Simulation summary

ZB gallium monoarsenide, interstitial H adjacent to a substitutional B impurity at the Ga site, charge 0, spin 1/2, about C3v symmetry, nucleus: As with 1 H at 2.02 Å and 3 Ga at 2.42 to 2.43 Å, with the most spin; DFT-HSE06 (remark: the isotropic part lacks core polarization; in a test radical the isotropic part was over 25% off the all-electron value); principal ⁷⁵As hyperfine value (smallest in size): 39.4 MHz; principal ⁷⁵As hyperfine value (middle in size): 39.4 MHz; principal ⁷⁵As hyperfine value (largest in size): 660 MHz